Q: What does r²SCAN give for W6PtAl in Pm-3?
A: The lattice constant a is 4.995 angstrom, the crystallographic density Dx is 17.65 g/cm3, the mean nearest-neighbor separation is 2.545 angstrom and the avg. distance from W to its 14 NNs is 2.903 angstrom.

Q: What does HSE06 give for a P_{O} center (site 1 of 3) in NaH3N2C2O3 in #11 (1 in every 12 substituted)?
A: The energy of substitution is 3.75 eV.

Q: What does HSE06+D3 give for a 2D slab of Mg2Al2S3Te2 in #164 (2L)?
A: The computed direct gap Eg,dir is 3.722 eV.

Q: What does rev-vdW-DF2 give for Ba substituting for La in LaIn2Sn in P4/mmm (1 in 8) (remark: doubtful: it includes the strain energy of another functional's geometry)?
A: The energy of substitution is 0.84 eV.